PBEsol predicts that the point defect Ag(Ti) (site 2 of 3) in Al2 C2 Ti3 W1 (space group P3m1) (substituted fraction x = 1/12) has an energy of substitution of 4.00 eV.

vdW-DF2 predicts that the point defect S(N) in Ba4 Br1 F1 N2 (space group R-3m) (substituted fraction x = 1/8) (remark: doubtful: it includes the strain energy of another functional's geometry) has an energy of substitution of -2.14 eV.

HSE06 predicts that Pt substituting for Pd (site 2 of 5) in HfPd12In3 (space group P4/mmm) (1 in 24) (remark: doubtful: it includes the strain energy of another functional's geometry) has an energy of substitution of 0.20 eV.

HSE06 predicts that the point defect Se(O) in Bi2 O2 Te1 (space group I4/mmm) (substituted fraction x = 1/10) (remark: doubtful: it includes the strain energy of another functional's geometry) has an energy of substitution of 2.84 eV.

HSE06 gives Zn substituting for Ga (site 2 of 2) in Ga3AlAs2Sb2 (space group C2) (1 in 12) (remark: doubtful: it includes the strain energy of another functional's geometry) an energy of substitution of 0.85 eV.

HSE06 predicts that N substituting for C in Si3C (space group P-6m2) (1 in 8) has an energy of substitution of 0.30 eV.

PET-OMAD-S (machine-learned potential) gives the point defect Si(Ga) in Ca3 Ga1 Ir2 (space group R-3c) (substituted fraction x = 1/4) an energy of substitution of -0.65 eV.

HSE06 gives the point defect Zr(Hf) in Ag3 Hf1 S4 (space group P-43m) (substituted fraction x = 1/4) an energy of substitution of -0.01 eV.

rev-vdW-DF2 predicts that the point defect Y(Sr) in Al9 Ca1 Sr2 (space group R-3m) (substituted fraction x = 1/8) (remark: doubtful: it includes the strain energy of another functional's geometry) has an energy of substitution of -0.51 eV.

PET-OMat-S (machine-learned potential) predicts that the point defect Pb(Co) in D019 MoCo3 (space group P63/mmc) (substituted fraction x = 1/18) has an energy of substitution of 3.11 eV.

PET-OMat-S+D3(BJ) (machine-learned potential) predicts that the point defect As(Se) (site 1 of 7) in Cd5 Se7 Zn2 (space group Cm) (substituted fraction x = 1/21) has an energy of substitution of 1.84 eV.

MS-B86bl predicts that the point defect Mg(Ti) (13-fold site) in ordered Zr0.5Ti1.5Ru (space group P4/mmm) (substituted fraction x = 1/12) (remark: doubtful: it includes the strain energy of another functional's geometry) has an energy of substitution of 0.88 eV.